DFT results

Q: What does LDA give for tetragonal BaGaAlTe4(100) (space group P4/nbm, no. 125) (t_film = 16.8 Å)?
A: The ionization energy is 5.50 eV.